Simulation summary

Compound	Symmetry	Method	Remark	Electron effective mass [m₀]
CdKLiSe$_{2}$	P3m1, no. 156	PBEsol	-	0.15
Na2BaSiSe4	I-42m	SCAN	-	0.44
BeP$_{4}$Si$_{2}$Zn	I$\bar{4}$, no. 82	TASK	doubtful	0.32
InSSbSeTe	Pm, no. 6	optB88-vdW	-	0.22
Al$_{2}$GaIn$_{2}$N$_{5}$	I$\bar{4}$m2, no. 119	PBEsol	-	0.14
Li$_{2}$Se$_{5}$Sr$_{2}$Th	C2/m, no. 12	r2SCAN	-	0.57
Ag$_{2}$Cl$_{6}$SnSr	R3, no. 146	PBEsol	-	1.13
CdSeTe$_{4}$Zn$_{4}$	Imm2, no. 44	LDA	-	0.08